First-principles data

gallium aluminum phosphide Ga₂AlP₃ in I4̄m2, +3% biaxial strain in the (001) plane, other dimensions held; hybrid DFT (HSE06); computed lowest direct bandgap 2.318 eV